DFT results

gas-phase reaction Hf(CH3O)(MeCp)2(CH3) + HOSiH2OSiH2OH → Hf(OSiH2OSiH2OH)(CH3O)(MeCp)(CH3) + MeCpH, second reactant: a molecular model of a pair of neighbouring silanols; surface modeled: silica; MeCpH: 1-methylcyclopentadiene by ωB97X-D3(BJ) => Hf-C distance (reacting bond in the first reactant) 2.50 Å, Hf-C Mayer bond order (reacting bond in the first reactant) 1.63, Hirshfeld charge on the Hf in the first reactant 0.56 e, H-O distance (reacting bond in the second reactant) 0.97 Å, H-O Mayer bond order (reacting bond in the second reactant) 0.93
reactant complex of the gas-phase reaction HfCpCl3 + Si(NH2)4 → Hf(NH2)Cl3 + Si(NH2)3(cyclo[CHCHCHCHCH]), singlet; second reactant: a molecular model of an amino group; surface modeled: silicon nitride by ωB97X-D3(BJ) => Hf-C distance (bond that the reaction breaks) 2.51 Å, Hf-C Mayer bond order (bond that the reaction breaks) 1.75, Si-N distance (bond that the reaction breaks) 1.77 Å, Si-N Mayer bond order (bond that the reaction breaks) 1.03, Hf-N distance (bond that the reaction forms) 2.40 Å, Hf-N Mayer bond order (bond that the reaction forms) 0.48
the reactant complex of the gas-phase reaction HfCp2Cl2 + SiH3NHSiH3 → Hf(N(SiH3)2)CpCl2 + CpH, singlet; second reactant: a molecular model of an imide bridge; surface modeled: silicon nitride by ωB97X-D3(BJ) => Hf-C distance (bond that the reaction breaks) 2.48 Å, Hf-C Mayer bond order (bond that the reaction breaks) 1.88, H-N distance (bond that the reaction breaks) 1.01 Å, H-N Mayer bond order (bond that the reaction breaks) 0.89, Hf-N distance (bond that the reaction forms) 4.24 Å, Hf-N Mayer bond order (bond that the reaction forms) 0.02
gas-phase reaction HfCpCl3 + cyclo[NHSiH2NHSiH2] → Hf(NHSiH2NHSiH2(cyclo[CHCHCHCHCH]))Cl3, second reactant: a molecular model of a silazane ring of two Si; surface modeled: silicon nitride by ωB97X-D3(BJ) (remark: the new group bends back onto the metal, which a surface may not allow) => Hf-C distance (broken bond, in the product) 5.26 Å, Hf-C Mayer bond order (broken bond, in the product) 0.00, Hf-N distance (new bond in the product) 2.04 Å, Hf-N Mayer bond order (new bond in the product) 1.06, Si-C distance (new bond in the product) 1.90 Å, Si-C Mayer bond order (new bond in the product) 0.92
gas-phase reaction Hf(CH3O)(MeCp)2(CH3) + cyclo[NHSiH2NHSiH2] → Hf(NHSiH2NHSiH2CH3)(CH3O)(MeCp)2, second reactant: a molecular model of a silazane ring of two Si; surface modeled: silicon nitride by ωB97X-D3(BJ) => Hf-C distance (broken bond, in the product) 4.37 Å, Hf-C Mayer bond order (broken bond, in the product) 0.00, Hf-N distance (new bond in the product) 2.10 Å, Hf-N Mayer bond order (new bond in the product) 0.99, Si-C distance (new bond in the product) 1.86 Å, Si-C Mayer bond order (new bond in the product) 1.13
reactant complex of the gas-phase reaction HfCp2Cl2 + C6H5OH → Hf(OC6H5)CpCl2 + CpH, singlet; second reactant: a molecular model of a phenolic hydroxyl; surface modeled: an oxidised carbon mask, or a resist by ωB97X-D3(BJ) => Hf-C distance (bond that the reaction breaks) 2.47 Å, Hf-C Mayer bond order (bond that the reaction breaks) 1.88, H-O distance (bond that the reaction breaks) 0.97 Å, H-O Mayer bond order (bond that the reaction breaks) 0.94, Hf-O distance (bond that the reaction forms) 4.68 Å, Hf-O Mayer bond order (bond that the reaction forms) 0.00
gaseous HfEtCl⁻, doublet, anion of: chloro(ethyl)hafnium by ωB97X-D3(BJ) => Hf-C distance (center to ligand) 2.195 Å, Hf-Cl distance 2.432 Å, C-Hf-Cl angle 149 degrees
the gas-phase reaction Hf(CH3)2Cp2 + Si(O)(OSiH3)2 → Hf(OSi(OSiH3)2(cyclo[CHCHCHCHCH]))(CH3)2Cp, second reactant: a molecular model of a silanone, which is an Si=O; surface modeled: silica by ωB97X-D3(BJ) => Hf-C distance (broken bond, in the product) 3.88 Å, Hf-C Mayer bond order (broken bond, in the product) 0.03, Hf-O distance (new bond in the product) 1.96 Å, Hf-O Mayer bond order (new bond in the product) 0.90, Si-C distance (new bond in the product) 1.88 Å, Si-C Mayer bond order (new bond in the product) 0.97
reactant complex of the gas-phase reaction Hf(CH3O)3Cp + B(OH)(OSiH3)2 → Hf(OB(OSiH3)2)(CH3O)3 + CpH, singlet; second reactant: a molecular model of boron's hydroxyl; surface modeled: silica by ωB97X-D3(BJ) => Hf-C distance (bond that the reaction breaks) 2.49 Å, Hf-C Mayer bond order (bond that the reaction breaks) 1.71, H-O distance (bond that the reaction breaks) 0.96 Å, H-O Mayer bond order (bond that the reaction breaks) 0.89, Hf-O distance (bond that the reaction forms) 2.28 Å, Hf-O Mayer bond order (bond that the reaction forms) 0.35
gas-phase reaction HfI4 + Si(CH3)(OSiH3)3 → Hf(CH3)I3 + SiI(OSiH3)3, second reactant: a molecular model of a methyl; surface modeled: a low-k organosilicate by ωB97X-D3(BJ) => Hf-C distance (new bond in the first product) 2.16 Å, Hf-C Mayer bond order (new bond in the first product) 1.14, Hirshfeld charge on the Hf in the first product 0.49 e, Si-I distance (new bond in the second product) 2.43 Å, Si-I Mayer bond order (new bond in the second product) 1.07, Hirshfeld charge on the Si at the reaction site in the second product 0.53 e
transition state of the gas-phase reaction HfCp2Cl2 + Si(OH)2(OSiH3)2 → Hf(OSi(OH)(OSiH3)2)CpCl2 + CpH, singlet path; second reactant: a molecular model of a geminal silanol; surface modeled: silica by ωB97X-D3(BJ) => Hf-C distance (breaking bond) 2.56 Å, Hf-C Mayer bond order (breaking bond) 0.76, H-O distance (breaking bond) 1.27 Å, H-O Mayer bond order (breaking bond) 0.32, Hf-O distance (forming bond) 2.08 Å, Hf-O Mayer bond order (forming bond) 0.65
the gas-phase reaction Hf(CH3)2Cp2 + SiCl(OSiH3)3 → Hf(CH3)Cp2Cl + Si(CH3)(OSiH3)3, second reactant: a molecular model of a chloride; surface modeled: silica by ωB97X-D3(BJ) => Hf-C distance (reacting bond in the first reactant) 2.25 Å, Hf-C Mayer bond order (reacting bond in the first reactant) 1.07, Hirshfeld charge on the Hf in the first reactant 0.53 e, Si-Cl distance (reacting bond in the second reactant) 2.06 Å, Si-Cl Mayer bond order (reacting bond in the second reactant) 1.12, Hirshfeld charge on the Si at the reaction site in the second reactant 0.57 e